First-principles data

According to r2SCAN with HSE06 band edges, C on Al's site in luzonite Ga3AlAs4 (P-43m) (an ordered alloy) (remark: this method missed its lab check) has an upper limit of the stable charge-state range of 1 e and a lowest stable charge state of -1 e.
According to HSE06, interstitial Zn in Ga7AlAs8 (F-43m) (an ordered alloy) (remark: a further charge may be stable; a lower state may be missing; this method missed its lab check) has an upper limit of the stable charge-state range of 2 e and a lowest stable charge state of 0.00 e.
According to DD-RSH-CAM, a rhodium substitutional on silicon in Si₂CN₄ (silicon carbodiimide nitride) (Aea2, orthorhombic) (remark: the carriers may be the host's own; a charge may not be stable; a further charge may be stable) has an upper limit of the stable charge-state range of 3 e.
According to HSE06, a manganese substitutional on aluminum in Al₃YN₄ (Cm, monoclinic) (an ordered alloy, on the 2a site with 4 N neighbours at a mean 1.95 Å) (remark: this method missed its lab check) has an upper limit of the stable charge-state range of 3 e and a lowest stable charge state of -1 e.
At the HSE06 level, Nb on Al's site in Ga3AlP4 (P-43m) (an ordered alloy) (remark: a charge may not be stable) shows an upper limit of the stable charge-state range of 2 e and a lowest stable charge state of -1 e.
At the HSE06 level, a hafnium substitutional on aluminum in Al₈SbAs₇ (F4̄3m, cubic) (an ordered alloy, on the 16e site with 4 As neighbours at a mean 2.48 Å) (remark: a further charge may be stable; this method missed its lab check) shows an upper limit of the stable charge-state range of 1 e and a lowest stable charge state of 0.00 e.
According to DD-RSH-CAM, a palladium interstitial defect in zircon-type ZrSiO₄ (remark: a further charge may be stable; a lower state may be missing; this method missed its lab check) has an upper limit of the stable charge-state range of 4 e.
At the DD-RSH-CAM level, a manganese substitutional on aluminum in Al₇GaN₈ (Cm, monoclinic) (an ordered alloy, on the 4b site with 4 N neighbours at a mean 1.89 Å) (remark: this method missed its lab check) shows an upper limit of the stable charge-state range of 2 e and a lowest stable charge state of -1 e.
According to HSE06, a lithium substitutional on hafnium in polar orthorhombic hafnia (Pca2₁, orthorhombic) (remark: the carriers may be the host's own; a charge may not be stable) has an upper limit of the stable charge-state range of 3 e.
At the DD-RSH-CAM level, a manganese substitutional on aluminum in Al₂SbAs (P4̄m2, tetragonal) (an ordered alloy) (remark: this method missed its lab check) shows an upper limit of the stable charge-state range of 0.00 e and a lowest stable charge state of -1 e.
At the r2SCAN with HSE06 band edges level, a hafnium substitutional on niobium in ferroelectric LN (R3c, rhombohedral) (remark: a further charge may be stable; this method missed its lab check) shows an upper limit of the stable charge-state range of 1 e.
At the HSE06 level, a silver substitutional on lead in rock-salt lead(II) selenide (remark: this method missed its lab check) shows an upper limit of the stable charge-state range of 0.00 e and a lowest stable charge state of -1 e.